{"compound": "HfSnS2Te2", "space_group": "P3m1", "method": "vdW-DF", "V/N [Å³/atom]": 30}
{"compound": "NaAlAsH", "space_group": "P63mc", "system": "at 12 GPa", "method": "HSE06", "computed lowest direct bandgap [eV]": 3.697}
{"compound": "CoGe", "space_group": "Pnma", "system": "(010) in-plane biaxial strain of -1%", "method": "PET-OMAD-S (machine-learned potential)", "remark": "without LO-TO splitting", "highest-frequency Γ mode without LO–TO splitting [cm-1]": 302}
{"compound": "ordered Al0.5In0.5N", "space_group": "Pmc21", "method": "PBEsol", "compression modulus [GPa]": 166}
{"compound": "CaS3", "space_group": "Aea2", "system": "(001) in-plane biaxial strain of -0.75%", "method": "PBE0", "computed lowest direct bandgap [eV]": 2.602}
{"compound": "Y2NBi", "space_group": "P4/nmm", "system": "-2% biaxial strain in the (110) plane", "method": "PBEsol", "lowest zone-center optical phonon frequency (negative if imaginary) [cm-1]": 49.50}
{"compound": "ordered CdGe0.5Si0.5P2", "space_group": "I-4", "method": "PET-MAD-S 1.6 (machine-learned potential)", "V/N [Å³/atom]": 22}
{"compound": "Cs2Al2P2S", "space_group": "C2/m", "system": "(001) in-plane biaxial strain of +2%", "method": "HSE06", "computed lowest direct bandgap [eV]": 2.765, "energy difference ΔE with respect to the unstrained lattice [meV/atom]": 5.381, "avg. in-plane stress (+ = tension) [GPa]": 1.482}